Ba4AuZn [P4/mmm], on the lattice of Ba4CuZn by HSE06 (remark: without LO-TO splitting) -> highest zone-center phonon frequency 103 cm⁻¹